DFT results

According to PET-MAD-S 1.6 (machine-learned potential), CLa₃Sb in P6₃/mmc has a minimum optical phonon frequency ω_min at the Γ point (imaginary modes negative) of 51.95 cm-1.

At the r²SCAN level, neutral V_Sb in CoMn₂Sb in F4̄3m (calculated in a cell of 32 atoms) (remark: doubtful: the cell may not be fully relaxed) shows a mean outward NN displacement Δr around the defect of -0.462 Å and a displacement d_max of the most displaced host atom of 0.967 Å.

At the GGA-PBEsol level, a (110) film of RuCo2Al (about 8 Å thick) shows a density of states within about 0.2 eV of the Fermi energy of 0.834 states/eV per atom, a DOS spin polarization near EF of -12.90 % and a highest spin moment of any atom of 1.458 Bohr magnetons.

According to r²SCAN, MnBiS2 in C2/m has a density of states within about 0.4 eV of the Fermi energy of 0.452 states/eV per atom, a DOS spin polarization near EF of 68.65 % and a highest spin moment of any atom of 3.912 Bohr magnetons.

According to r2SCAN+rVV10, neutral V_Ni in B₄NiY in I4/mmm (24-atom supercell, referenced to the pure elements) has a defect formation energy of 2.83 eV.

According to GAM, neutral Nb_Ti in N₃NbTiW in P3m1 (calculated in a cell of 24 atoms) has a density of states within about 0.4 eV of the Fermi energy of 0.192 states/eV per atom.

At the GGA-PBEsol level, Co₃Mn₂Si in Cmmm shows a net magnetization of 1.50 Bohr magnetons per atom.

According to GGA-PBEsol, an Ag₂GeHgTe₄(100) slab in I4̄2m (film 6.3 angstroms in thickness) has a surface energy γ of 0.39 J/m^2.